Computed values

F_O in amorphous In-Ga-Zn-O (In:Ga:Zn = 3:1:2), charge -1, as a fluoride ion, with two electrons trapped near it, with F bonded to Ga at 1.93 Å, In at 2.28 Å, In at 2.31 Å by r2SCAN (remark: a learned potential made the glass; in a larger cell the conduction band may take its electrons) => highest harmonic wavenumber of the defect's atoms, with the host held 415 cm-1, Bader charge of that F -0.81 e
N dopant at the O site of amorphous In-Zn-O with cation ratio In:Zn = 1:5, charge -1, as a nitride ion, with N bonded to Zn at 1.91 Å, Zn at 1.91 Å, Zn at 1.95 Å, In at 2.14 Å by r2SCAN (remark: a learned potential made the glass; in a larger cell the conduction band may take its electrons) => highest harmonic wavenumber of the defect's atoms, with the host held 622 cm-1, Bader charge of that N -1.50 e
one added water molecule (whole or as two hydroxyls) in amorphous Ga-Zn oxide (Ga:Zn = 1:1), charge 0, as two hydroxyls, with O bonded to Zn at 1.96 Å, Zn at 2.02 Å, Zn at 2.14 Å, and O bonded to Zn at 1.95 Å, Zn at 1.99 Å, Zn at 2.35 Å by r2SCAN (remark: a learned potential made the glass) => highest harmonic wavenumber of the defect's atoms, with the host held 3621 cm-1, mean Bader charge of that O -1.25 e
Cl on O's site in amorphous In-Zn oxide (In:Zn = 1:1), charge +1, as a chloride ion, with Cl bonded to Zn at 2.32 Å, In at 2.67 Å, In at 2.87 Å, In at 2.95 Å by r2SCAN (remark: a learned potential made the glass) => highest harmonic wavenumber of the defect's atoms, with the host held 248 cm-1, Bader charge of that Cl -0.67 e
F_O in amorphous In-Ga-Zn-O (In:Ga:Zn = 2:1:1), charge state +1, F⁻ ion bound to Zn (2.12 Å), In (2.14 Å) and In (2.31 Å) by r2SCAN (remark: a learned potential made the glass) => highest harmonic wavenumber of the defect's atoms, with the host held 416 cm-1, Bader charge of that F -0.81 e
interstitial oxygen in amorphous indium gallium zinc oxide (In:Ga:Zn = 1:1:2), charge -2, as an oxide ion, with O bonded to Zn at 1.97 Å, Zn at 2.02 Å, Zn at 2.03 Å, In at 2.23 Å by r2SCAN (remark: a learned potential made the glass) => highest harmonic wavenumber of the defect's atoms, with the host held 538 cm-1, Bader charge of that O -1.31 e
F on O's site in amorphous In-Ga oxide (In:Ga = 2:1), charge -1, as a fluoride ion, with two electrons trapped near it, with F bonded to In at 2.16 Å, In at 2.20 Å, In at 2.41 Å by r2SCAN (remark: a learned potential made the glass; in a larger cell the conduction band may take its electrons) => highest harmonic wavenumber of the defect's atoms, with the host held 354 cm-1, Bader charge of that F -0.80 e
F_O in amorphous In-Ga-Zn-O (In:Ga:Zn = 1:2:1), charge +1, as a fluoride ion, with F bonded to Zn at 2.00 Å, Zn at 2.05 Å, In at 2.14 Å by r2SCAN (remark: a learned potential made the glass) => highest harmonic wavenumber of the defect's atoms, with the host held 400 cm-1, Bader charge of that F -0.77 e
N dopant at the O site of amorphous In-Ga-O with cation ratio In:Ga = 3:1, charge -1, as a nitride ion, with N bonded to Ga at 1.86 Å, Ga at 1.89 Å, In at 2.12 Å by r2SCAN (remark: a learned potential made the glass) => highest harmonic wavenumber of the defect's atoms, with the host held 664 cm-1, Bader charge of that N -1.59 e
Cl on O's site in amorphous InGaZnO4 (cooled at 3 K/ps), charge +1, as a chloride ion, with Cl bonded to Zn at 2.31 Å, In at 2.51 Å, Ga at 2.62 Å, In at 2.69 Å by r2SCAN (remark: a learned potential made the glass) => highest harmonic wavenumber of the defect's atoms, with the host held 279 cm-1, Bader charge of that Cl -0.63 e
interstitial oxygen in amorphous indium gallium zinc oxide (In:Ga:Zn = 2:3:1), charge -2, as an oxide ion, with O bonded to Ga at 1.85 Å, Ga at 1.90 Å, Zn at 1.93 Å by r2SCAN (remark: a learned potential made the glass) => highest harmonic wavenumber of the defect's atoms, with the host held 662 cm-1, Bader charge of that O -1.31 e
Cl_O in a-In2O3, charge +1, as a chloride ion, with Cl bonded to In at 2.48 Å, In at 2.72 Å, In at 2.73 Å, In at 2.74 Å by r2SCAN (remark: a learned potential made the glass) => highest harmonic wavenumber of the defect's atoms, with the host held 272 cm-1, Bader charge of that Cl -0.64 e
Cl_O in amorphous In-Ga-Zn-O (In:Ga:Zn = 1:4:1), charge -1, as a chloride ion, with two electrons trapped near it, with Cl bonded to Zn at 2.32 Å, In at 2.51 Å, Ga at 2.53 Å by r2SCAN (remark: a learned potential made the glass) => highest harmonic wavenumber of the defect's atoms, with the host held 280 cm-1, Bader charge of that Cl -0.64 e
F on O's site in amorphous In-Ga oxide (In:Ga = 1:2), charge +1, as a fluoride ion, with F bonded to Ga at 1.91 Å by r2SCAN (remark: a learned potential made the glass) => highest harmonic wavenumber of the defect's atoms, with the host held 404 cm-1, Bader charge of that F -0.81 e
Cl_O in amorphous In-Ga-Zn-O (In:Ga:Zn = 3:2:1), charge +1, as a chloride ion, with Cl bonded to Ga at 2.31 Å, Zn at 2.34 Å, In at 2.77 Å, In at 2.77 Å by r2SCAN (remark: a learned potential made the glass) => highest harmonic wavenumber of the defect's atoms, with the host held 304 cm-1, Bader charge of that Cl -0.65 e
F on O's site in amorphous In-Ga oxide (In:Ga = 1:1), charge -1, as a fluoride ion, with two electrons trapped near it, with F bonded to Ga at 1.92 Å, In at 2.37 Å, In at 2.41 Å by r2SCAN (remark: a learned potential made the glass; in a larger cell the conduction band may take its electrons) => highest harmonic wavenumber of the defect's atoms, with the host held 404 cm-1, Bader charge of that F -0.81 e
interstitial O in amorphous In-Ga-Zn oxide (In:Ga:Zn = 4:1:1), charge -2, as an oxide ion, with O bonded to In at 2.10 Å, In at 2.20 Å, In at 2.20 Å, In at 2.31 Å by r2SCAN (remark: a learned potential made the glass) => highest harmonic wavenumber of the defect's atoms, with the host held 509 cm-1, Bader charge of that O -1.30 e
Cl_O in amorphous In-Ga-Zn-O (In:Ga:Zn = 5:1:6), charge +1, as a chloride ion, with Cl bonded to Zn at 2.25 Å, Zn at 2.33 Å, Zn at 2.43 Å, Zn at 2.74 Å by r2SCAN (remark: a learned potential made the glass) => highest harmonic wavenumber of the defect's atoms, with the host held 304 cm-1, Bader charge of that Cl -0.64 e
Cl dopant at the O site of amorphous In-Zn-O with cation ratio In:Zn = 1:3, charge +1, as a chloride ion, with Cl bonded to In at 2.41 Å, Zn at 2.44 Å, Zn at 2.46 Å, Zn at 2.57 Å by r2SCAN (remark: a learned potential made the glass) => highest harmonic wavenumber of the defect's atoms, with the host held 324 cm-1, Bader charge of that Cl -0.64 e
Cl_O in amorphous In-Ga-Zn-O (In:Ga:Zn = 1:3:6), charge -1, as a chloride ion, with two electrons trapped near it, with Cl bonded to Ga at 2.25 Å, Zn at 2.46 Å by r2SCAN (remark: a learned potential made the glass; in a larger cell the conduction band may take its electrons) => highest harmonic wavenumber of the defect's atoms, with the host held 274 cm-1, Bader charge of that Cl -0.64 e
F dopant at the O site of amorphous In-Zn-O with cation ratio In:Zn = 5:1, charge -1, as a fluoride ion, with two electrons trapped near it, with F bonded to Zn at 2.12 Å, Zn at 2.16 Å, In at 2.39 Å, In at 2.45 Å by r2SCAN (remark: a learned potential made the glass; in a larger cell the conduction band may take its electrons) => highest harmonic wavenumber of the defect's atoms, with the host held 280 cm-1, Bader charge of that F -0.81 e
F dopant at the O site of amorphous Ga-Zn-O with cation ratio Ga:Zn = 1:2, q = +1, μ_3-fluoride, Zn–F = 2.06, 2.06, 2.10 Å by r2SCAN (remark: a learned potential made the glass) => highest harmonic wavenumber of the defect's atoms, with the host held 330 cm-1, Bader charge of that F -0.79 e
F_O in amorphous In-Ga-Zn-O (In:Ga:Zn = 2:1:2), charge -1, as a fluoride ion, with two electrons trapped near it, with F bonded to Zn at 1.91 Å, In at 2.29 Å, In at 2.29 Å by r2SCAN (remark: a learned potential made the glass; in a larger cell the conduction band may take its electrons) => highest harmonic wavenumber of the defect's atoms, with the host held 420 cm-1, Bader charge of that F -0.80 e
N_O in amorphous In-Ga-Zn-O (In:Ga:Zn = 2:2:1), charge state -1, nitride ion, bond lengths N–Zn 1.94 Å and N–In 2.13, 2.14 and 2.26 Å by r2SCAN (remark: a learned potential made the glass) => highest harmonic wavenumber of the defect's atoms, with the host held 632 cm-1, Bader charge of that N -1.55 e